Calculated properties

Compound	Symmetry	Functional	Remark	Energy of mixing from ScIBr and LaIBr in the P21/m structure [meV/atom]
LaSc3I4Br4	Cm	r2SCAN+D3(BJ)	doubtful: the cell and its end members may not have kept one structure	24.50